Relaxed structures from a DFT study of Zn on Al's site near the interface of amorphous Al2O3 on amorphous In3GaZn2O8

They can include metastable forms and reference structures, such as a clean host or a free molecule. Learned potentials proposed many of the starting structures, and made any amorphous part.

A periodic cell (Al103Ga20In60O316Zn41, charge -1), relaxed in HSE06:
540
Lattice="11 11 0 -11 11 0 0 0 26.1985" pbc="T T T"
O -3.465 9.462 0.249
O 0.315 10.084 0.193
O 0.322 21.057 0.236
In -2.694 3.55 0.34
O 7.529 9.47 0.265
In -2.773 14.522 0.403
O -5.467 7.178 0.621
O 5.51 7.187 0.608
In 2.553 3.698 0.667
In 2.591 14.752 0.657
Zn -4.077 11.222 0.792
Zn -7.402 11.32 0.766
Zn 3.598 11.339 0.761
Zn 6.944 11.257 0.783
O -1.717 5.182 1.042
O -1.74 16.152 1.023
Ga -5.263 16.31 1.049
Ga -5.253 5.286 1.051
In 3.425 7.42 1.075
In -1.615 9.088 1.078
O -4.986 14.173 1.13
O 5.969 14.213 1.138
In 3.467 18.46 1.101
O 1.315 18.71 1.145
In -1.62 20.094 1.084
O 1.292 7.786 1.161
O 3.889 5.181 1.436
O 3.868 16.225 1.423
In 0.108 17.011 1.413
In 0.145 6.016 1.459
Zn 0.056 13.415 1.607
O -1.851 2.262 1.705
Zn 0.03 2.385 1.667
O 3.278 9.682 1.736
O -1.817 13.255 1.708
O -7.726 9.657 1.758
Zn 1.337 9.722 1.943
O -7.685 12.995 1.932
O 3.303 13.034 1.922
Zn -9.666 9.713 1.973
O 1.055 14.969 2.272
O 1.053 3.909 2.351
O -1.541 7.501 2.421
O -5.127 11.12 2.434
O 5.88 11.137 2.423
O -1.529 18.481 2.402
O -2.133 10.494 2.585
O 8.871 10.486 2.602
O -10.126 11.749 2.629
O 0.868 11.794 2.571
Zn -2.521 5.723 2.719
O -4.452 16.671 2.749
Zn -2.517 16.72 2.716
O -4.464 5.668 2.761
In -5.634 13.121 2.769
In 5.369 13.132 2.768
O 3.892 7.257 3.134
O -7.078 7.257 3.161
Zn 4.101 5.145 3.417
Zn 4.134 16.169 3.423
Zn -2.134 2.713 3.534
Ga -0.663 11.084 3.503
Ga 10.329 11.059 3.549
Ga -8.645 12.524 3.494
Ga 2.357 12.525 3.475
Zn -2.119 13.701 3.54
O 0.572 6.493 3.628
In -6.734 9.431 3.589
In 4.259 9.422 3.559
O 0.578 17.488 3.616
O 0.26 9.443 3.651
O 0.251 20.408 3.66
O -1.569 4.492 4.041
O -3.832 12.954 3.956
O 7.158 12.958 3.964
O -1.553 15.486 4.025
Ga -0.793 7.738 4.121
In 7.258 10.693 4.145
Ga -0.789 18.72 4.115
O -4.859 8.927 4.209
O 6.134 8.922 4.189
In -3.734 10.693 4.153
O -6.26 14.491 4.188
O 4.732 14.5 4.191
In 0.645 4.41 4.337
Zn 2.32 7.087 4.304
O -7.466 11.325 4.306
O 3.522 11.324 4.291
In 0.656 15.423 4.311
Zn 2.322 18.087 4.299
O -0.971 1.482 4.622
In -4.563 6.898 4.585
In 6.435 6.893 4.574
O -0.96 12.47 4.621
O 2.672 16.254 4.841
O 1.792 2.551 4.921
O 2.671 5.255 4.853
O 1.777 13.564 4.886
O -2.457 7.137 5.016
O -2.455 18.134 5
O -8.055 8.679 5.244
O 2.95 8.683 5.238
Zn 1.196 9.482 5.392
Zn 1.189 20.465 5.405
O -2.183 10.163 5.606
O 8.831 10.168 5.591
In -4.685 13.877 5.619
In 6.313 13.88 5.624
O -4.145 4.99 5.69
O -4.138 15.988 5.682
O -0.159 8.096 5.904
O -0.162 19.081 5.908
O -4.64 11.49 6.003
Zn 4.337 11.488 6.038
O 6.357 11.477 5.997
In -2.043 4.982 6.063
Zn -6.66 11.499 6.052
In -2.036 15.973 6.056
In 3.122 3.861 6.226
In 3.128 14.858 6.21
O 0.106 4.845 6.305
O -5.819 6.941 6.278
O 5.184 6.938 6.269
O 0.11 15.845 6.288
Zn 1.173 1.57 6.548
In -1.85 12.04 6.487
In 9.148 12.047 6.487
Zn 1.164 12.581 6.526
O -6.472 13.382 6.625
O 4.524 13.372 6.616
O -2.888 2.944 6.765
In -2.121 8.4 6.839
O -2.884 13.942 6.758
In -2.12 19.397 6.829
O -9.826 10.638 6.888
O 1.176 10.648 6.881
Zn 0.374 6.569 7.07
In -7.107 8.245 7.128
In 3.896 8.244 7.12
Zn 0.374 17.559 7.072
Zn -5.141 5.466 7.319
Zn -5.138 16.463 7.312
O -0.398 2.009 7.51
O -0.4 13.018 7.499
O -6.673 10.275 7.608
O 4.324 10.274 7.604
O -1.655 17.405 7.643
O -1.654 6.411 7.65
O 2.129 2.815 7.771
O 2.128 13.816 7.752
O 1.786 7.75 7.872
O 1.785 18.746 7.877
O -3.815 8.737 7.986
O 7.187 8.735 7.974
In -4.552 10.75 8.007
In 6.446 10.749 8.003
O 4.173 4.705 8.083
O 4.173 15.698 8.081
Ga 0.935 9.457 8.228
Ga 0.933 20.452 8.238
O 8.364 11.548 8.403
O -2.634 11.551 8.407
In -6.99 13.524 8.71
In 4.006 13.522 8.702
O -0.814 9.138 8.801
O -0.816 20.137 8.806
O -4.178 4.813 8.928
O -5.039 12.706 8.939
O 5.958 12.705 8.935
In -3.219 13.767 8.854
In 7.78 13.766 8.859
O -4.178 15.812 8.923
In 0.367 2.996 9.115
In 0.369 13.993 9.109
O -6.623 8.011 9.225
O 4.38 8.009 9.217
Zn -2.365 5.584 9.257
Zn -2.366 16.583 9.252
O -1.563 3.83 9.721
O -1.562 14.829 9.717
Zn 2.257 7.502 9.82
O -9.167 9.631 9.847
O 1.834 9.631 9.839
Zn 2.26 18.5 9.824
In -4.445 8.137 9.878
In 6.555 8.134 9.866
In -7.032 10.082 9.855
In 3.968 10.081 9.85
In 4.799 5.211 10.044
O -7.709 12.038 9.977
O 3.289 12.04 9.975
In 4.804 16.205 10.045
O -4.924 10.163 10.183
O 6.077 10.159 10.175
In -1.727 11.086 10.193
In 9.275 11.082 10.187
Ga -0.865 8.055 10.349
O -0.109 12.294 10.341
O -0.111 1.297 10.35
O 1.786 3.77 10.403
O -2.509 7.19 10.415
O 1.79 14.764 10.397
O -2.51 18.188 10.411
Ga -0.865 19.052 10.352
O 0.506 6.913 10.643
O 0.508 17.91 10.644
Zn -9.455 11.435 10.669
Zn 1.543 11.429 10.666
O -6.408 14.262 10.716
O 4.594 14.257 10.714
Zn -5.049 12.645 10.933
Zn 5.951 12.644 10.932
O -3.03 12.675 10.893
O 7.97 12.674 10.892
O 3.188 6.317 11.053
O -5.011 6.504 11.139
O 5.988 6.509 11.136
O 3.191 17.31 11.053
O -1.177 9.516 11.526
O -1.178 20.514 11.527
Ga -8.038 13.824 11.577
Ga 2.964 13.815 11.571
In -1.789 2.965 11.89
In 1.39 5.334 11.859
In -1.794 13.971 11.887
In 1.394 16.328 11.856
O -7.284 9.527 12.015
O 3.715 9.533 12.012
Zn -3.156 6.408 12.161
Zn -3.161 17.413 12.159
In -6.534 7.475 12.291
In 4.465 7.481 12.29
O 2.1 12.346 12.309
O -8.898 12.353 12.311
O -0.168 14.995 12.446
O -0.169 3.995 12.453
O -3.053 4.545 12.626
O -3.056 15.549 12.623
O -4.793 8.542 12.726
O 6.208 8.544 12.729
O -5.655 12.219 12.695
O 5.345 12.219 12.696
Zn -5.494 10.331 12.799
Zn 5.506 10.332 12.801
O 2.888 4.146 12.852
O 2.886 15.134 12.851
O -0.974 1.414 13.317
Ga -1.097 8.975 13.311
O -0.974 12.414 13.313
Ga -1.098 19.973 13.311
O -2.324 7.593 13.512
O -2.326 18.591 13.513
Ga 0.847 1.456 13.611
Ga 0.846 12.456 13.608
O 0.607 8.396 13.741
In -8.55 9.44 13.654
In 2.454 9.449 13.659
O 0.605 19.389 13.741
O 0.859 5.686 14.007
O 3.397 7.533 14.006
O 0.863 16.682 14.005
O 3.391 18.519 14.004
Al -0.047 4.221 14.18
Ga -5.096 13.033 14.215
Ga 5.9 13.032 14.219
Al -0.051 15.222 14.172
Al -3.491 4.208 14.299
O -5.326 14.877 14.252
O 5.672 14.876 14.252
Al -3.49 15.213 14.298
Zn 3.842 4.467 14.391
Zn 3.839 15.463 14.389
O -3.291 13.414 14.461
O 7.705 13.411 14.465
In -3.891 8.518 14.6
In 7.109 8.519 14.603
O -9.653 10.956 14.556
O 1.35 10.965 14.565
O -4.65 10.467 14.685
O 6.348 10.469 14.688
O 0.943 2.889 14.754
O -1.586 9.943 14.83
O 9.41 9.941 14.829
O 0.937 13.891 14.752
Al 0.728 7.101 14.951
Al 0.729 18.096 14.952
O -1.56 4.485 15.065
O -1.563 15.492 15.056
In -1.852 12.09 15.217
In 9.147 12.088 15.221
O -3.73 5.692 15.367
O -3.732 16.697 15.366
O -7.947 9.376 15.716
O 3.058 9.388 15.721
O 4.041 5.778 15.907
O -0.813 7.264 15.863
Al -7.376 7.629 15.851
Al 3.627 7.638 15.855
O -5.392 7.68 15.941
O 5.613 7.684 15.95
O -5.748 12.578 15.938
O 5.246 12.575 15.942
O 4.037 16.77 15.91
O -0.811 18.262 15.862
Al -2.042 5.973 15.962
Al -2.043 16.975 15.959
O 1.909 6.891 16.205
O 1.907 17.881 16.212
O 3.012 3.54 16.284
Al -1.246 8.972 16.311
Al -9.18 10.528 16.261
Al 1.82 10.533 16.27
Al -4.85 11.071 16.305
Al 6.149 11.07 16.308
O 3.006 14.533 16.292
Al -1.247 19.97 16.308
Al -5.247 5.856 16.398
Al 5.756 5.862 16.403
Al 1.226 2.653 16.526
Al 1.219 13.653 16.519
O -2.937 8.483 16.62
O 8.066 8.48 16.623
O -0.616 2.075 16.687
Al 2.364 5.207 16.691
O -0.62 13.079 16.691
Al 2.364 16.198 16.703
O -3.168 11.417 16.791
O 7.83 11.415 16.795
O 0.281 9.73 16.933
O -8.937 12.146 16.864
O 2.046 12.15 16.886
O 0.278 20.73 16.928
O 0.641 4.342 17.014
Al -6.461 13.88 16.958
Al 4.532 13.87 16.969
O 0.638 15.334 17.03
O -5.27 15.193 17.228
O 5.723 15.186 17.226
Al -1.225 3.603 17.375
O -5.514 9.851 17.39
O 5.49 9.853 17.396
Al -1.228 14.604 17.386
O -2.119 5.182 17.545
Al -4.48 8.278 17.488
Al 6.525 8.282 17.496
O -2.117 16.185 17.541
O -2.964 13.911 17.824
O 8.036 13.906 17.817
O -7.167 7.76 17.858
O 3.836 7.767 17.857
O -4.399 6.42 17.957
O -4.392 17.42 17.968
Al -3.747 4.47 18.111
Al -3.742 15.48 18.118
O -8.421 10.27 18.203
O 2.58 10.273 18.214
Al -6.929 9.413 18.334
Al 4.075 9.418 18.343
Al -3.091 12.256 18.341
Al 7.906 12.253 18.346
O 2.533 5.333 18.435
O 4.189 13.043 18.464
O -6.805 13.052 18.451
O 2.526 16.323 18.453
O 1.415 2.597 18.749
Al 0.825 9.645 18.674
Al -8.468 12.148 18.7
Al 2.525 12.148 18.721
Al 0.82 20.645 18.667
O 1.417 13.603 18.792
Al 2.684 17.984 18.948
Al 2.694 6.985 18.951
Al 1.101 4.4 19.081
O -4.545 11.641 19.146
Al 1.083 15.399 19.088
O -0.801 3.524 19.163
O 1.312 8.026 19.162
O -4.215 8.56 19.241
O 6.795 8.562 19.247
O 6.455 11.64 19.158
O -0.806 14.527 19.18
O 1.307 19.026 19.155
O -0.859 9.13 19.268
O -0.861 20.129 19.273
O -1.682 11.919 19.36
O 9.323 11.915 19.354
O 0.021 16.789 19.447
Al -0.121 1.882 19.517
O 0.033 5.784 19.451
O -10.219 11.238 19.54
Al -0.124 12.884 19.531
O 0.776 11.242 19.55
Al -3.818 6.827 19.688
Al -3.811 17.833 19.7
O -3.537 4.781 19.858
Al -1.588 5.074 19.925
Al -0.36 7.47 19.903
O -3.517 15.78 19.87
Al -1.587 16.078 19.946
Al -0.358 18.475 19.909
O -2.1 6.844 19.985
Al -5.938 12.585 19.962
Al 5.056 12.574 19.979
O -2.097 17.846 20.025
O -6.5 9.398 20.125
O 4.506 9.396 20.13
Al -4.651 10.027 20.272
Al 6.353 10.025 20.289
Al -1.538 10.39 20.255
Al 9.463 10.393 20.262
O -7.669 11.92 20.385
O 3.322 11.911 20.409
O 3.429 6.811 20.54
O 3.404 17.814 20.544
O 1.878 4.32 20.842
O -5.096 6.428 20.875
O 5.912 6.422 20.881
O 1.809 15.35 20.902
O -3.055 10.24 21.042
O -5.111 13.876 20.969
O 5.88 13.868 20.975
O 7.95 10.251 21.053
O 0.447 1.941 21.242
Al -6.205 7.804 21.289
Al 4.808 7.806 21.294
O 0.427 12.944 21.265
Al -4.901 15.673 21.342
Al 6.111 15.667 21.326
O -5.453 11.41 21.361
O 5.54 11.398 21.374
O -8.941 9.856 21.539
O 2.04 9.855 21.533
Al -7.229 10.527 21.459
Al 3.764 10.504 21.483
Al -10.064 11.228 21.452
Al 0.933 11.232 21.466
O -1.229 4.681 21.597
Al 2.918 5.529 21.635
O 0.095 7.483 21.617
O -1.192 15.676 21.626
Al 2.912 16.536 21.646
O 0.123 18.469 21.62
O 10.392 10.448 21.732
O -0.618 10.457 21.732
O -4.873 8.838 21.945
O 6.156 8.825 21.944
Al 1.362 3.146 22.064
Al 1.342 14.139 22.093
O 4.329 4.603 22.232
O 4.328 15.614 22.21
Al -4.517 12.711 22.304
Al 6.491 12.698 22.313
Al 1.657 8.199 22.372
Al 1.666 19.192 22.394
Al 0.067 5.79 22.504
Al 0.071 16.796 22.518
O -7.411 8.279 22.584
O 3.608 8.34 22.568
Al -3.486 9.616 22.632
Al 7.53 9.624 22.647
O -2.86 13.331 22.687
O 8.147 13.294 22.659
O -3.858 4.871 22.833
O 1.866 6.386 22.754
O -3.854 15.887 22.845
O 1.845 17.334 22.801
Al -2.191 4.144 22.98
O -8.274 13.429 23.014
O 2.73 13.466 23.018
Al -2.207 15.15 22.982
O 0.64 4.177 23.211
O -7.042 10.939 23.261
O 3.944 10.958 23.285
O 0.59 15.08 23.333
Al -0.601 10.018 23.419
O -10.021 11.44 23.407
O 0.998 11.461 23.417
Al -0.559 21.073 23.441
O -2.074 8.935 23.451
O 8.956 8.965 23.473
O -4.02 11.107 23.536
O 6.965 11.098 23.544
Al -6.896 14.41 23.529
Al 4.126 14.434 23.517
O -1.27 5.933 23.712
O -5.445 13.401 23.685
O 5.56 13.413 23.688
O -1.241 16.934 23.745
O 0.702 8.846 23.851
Al -8.39 11.856 23.857
Al 2.624 11.904 23.877
O 0.711 19.839 23.865
O -6.037 6.441 24.103
O 4.965 6.478 24.074
Al -4.484 5.775 24.238
Al -6.906 7.905 24.214
Al 4.085 7.935 24.202
Al -4.492 16.8 24.246
Al -5.626 10.807 24.323
Al 5.372 10.825 24.336
Al -2.459 12.56 24.251
Al 8.573 12.608 24.265
Al -1.811 7.412 24.394
Al -1.798 18.433 24.402
O -1.196 11.348 24.539
O -1.748 3.345 24.577
O 9.831 11.38 24.596
O -1.685 14.388 24.599
O -3.501 7.144 24.828
O -5.666 9.107 24.805
O 5.322 9.126 24.818
O -3.495 18.165 24.828
Zn 0.125 3.983 25.021
Al 0.053 14.839 24.97
O 2.76 8.056 25.34
Al 0.504 11.603 25.34
O -7.005 14.364 25.312
O 3.995 14.407 25.301
Al 0.532 0.619 25.421
O 2.773 19.04 25.352
O -8.647 11.494 25.516
O 2.32 11.634 25.548
O -4.406 4.646 25.598
Al 0.963 8.422 25.616
O -3.558 12.797 25.631
O 7.434 12.794 25.648
Al -5.344 13.559 25.587
Al 5.676 13.59 25.591
O -4.418 15.671 25.607
Al 0.978 19.422 25.627
O -0.793 7.803 25.77
Al -4.506 8.221 25.817
Al 6.484 8.238 25.821
O -5.824 11.745 25.823
O 5.158 11.777 25.822
O 0.41 13.317 25.847
O -0.78 18.786 25.791
O 0.593 2.289 26.014
O 1.014 15.921 25.978
O 1.228 5.122 26.11
